A-La$_{2}$O$_{3}$, Fe substituting for La, overall spin moment 7 μB when the defect charge is +2, 6 μB when it is +1; r2SCAN (remark: the spin is unsure; one vibration describes it poorly; such values missed their lab check); effective phonon energy (charge +2, along the +2/+1 configuration coordinate): 15 meV; Huang Rhys factor (charge +1, from the geometry of charge +2): 36; effective phonon energy (charge +1, along the +2/+1 configuration coordinate): 18 meV; emission width at 0 K (electron capture at charge +2): 0.35 eV
InGaZnO4 (P2/m), Mg on Zn's site next to N on O's site, with its cations ordered, on the O site with 2 Ga + 2 Zn neighbours at a mean 2.03 Å, net spin 1 μB at charge +2 and 0 μB at charge +1, in a metastable form at charge +2; r2SCAN (remark: one charge is never the lowest (negative U); the pair isn't bound at some charges; such values missed their lab check); effective phonon energy (charge +2, along the +2/+1 configuration coordinate): 35 meV; relaxation energy (charge +1, from the geometry of charge +2): 1.40 eV; Huang Rhys factor (charge +1, from the geometry of charge +2): 35; effective phonon energy (charge +1, along the +2/+1 configuration coordinate): 37 meV